Calculated properties

Compound; Case; Functional; Remark; Result
Mo(110), with half a layer of O in threefold hollows (2×1); "surface Mo atom (bonded to 10 Mo, and to F of the adsorbate; 1.1 Å below the adsorbate-free surface's top heavy atom) beside reacted MoF6 (split into F4Mo (on Mo and O) and 2 × F (on Mo)), coverage 0.89 per nm²"; PBEsol ΔSCF on r²SCAN+rVV10 geometries; "its lab check passed, but had no case like this; other products may be lower"; "core-level Mo 3d5/2 binding energy (from the Fermi level, calibrated to one measured line) 228.04 eV; core-level Mo 3d5/2 binding-energy shift (relative to the substrate's own line) 0.14 eV"
amorphous HfO2 bearing 6.7 OH groups per square nanometer; Mo atom (bonded to 2 O and 2 Cl, and to 2 O of the surface) of intact adsorbed MoO2Cl2, at a coverage of 0.84/nm²; HSE06 ΔSCF on r²SCAN+rVV10 geometries; "its lab check passed, but had no case like this; one small patch, and a learned potential made the glass; its calibration, in a metal, may not carry over; less sure, as electrons probably drifted into a level that the hole pulls down; functionals disagree widely; less sure for a transition metal in a compound"; core-level Mo 3d5/2 binding energy (from the vacuum level of the adsorbate-free surface, calibrated to one measured line) 238.20 eV
silanol-terminated SiO2 (α-cristobalite, (101) face) with 4.9 single ≡Si–OH sites per nm²; "Mo atom (in C8H19MoN2O; bonded to 2 N and O, and to O of the surface) of the adsorbed product of the step O-Mo(NtBu)2(NMe2)* + H2O → O-Mo(NtBu)2(OH)* + HNMe2 (earlier: Mo(NtBu)2(NMe2)2 binds at O-H and loses NMe2 as HNMe2), at a coverage of 0.61/nm²"; PBEsol ΔSCF on r²SCAN+rVV10 geometries; "its lab check passed, but had no case like this; its calibration, in a metal, may not carry over; the product may have lower forms; less sure for a transition metal in a compound"; core-level Mo 3d5/2 binding energy (from the vacuum level of the adsorbate-free surface, calibrated to one measured line) 236.39 eV
bare W(110) surface; "Mo atom (in F5Mo; bonded to 5 F, and to 2 W of the surface) of the adsorbed product of the step MoF6 → MoF5* + F*, at a coverage of 0.88/nm²"; PBEsol ΔSCF on r²SCAN+rVV10 geometries; "its lab check passed, but had no case like this; its calibration, in a metal, may not carry over; the product may have lower forms; about the mean of a spin-split line; less sure for a transition metal in a compound"; core-level Mo 3d5/2 binding energy (from the Fermi level, calibrated to one measured line) 228.81 eV